Computed values

Crystal & Space group & Case & Functional & Result \\
\hline
Hf$_{3}$ZrSb$_{2}$As$_{2}$ & P3m1 & neutral Hf-site vacancy (site 3 of 3), 32 atoms per supercell & r2SCAN+D3(BJ)-ATM+SOC & density of states N(E) averaged over approximately E$_{F}$ ± 0.4 eV 0.396 states/eV per atom \\
Nb$_{3}$Mo$_{3}$PtAl & R3 & neutral Pt on the Nb site, pure-element reservoirs, 32-atom supercell & PBEsol & formation energy -0.5 eV \\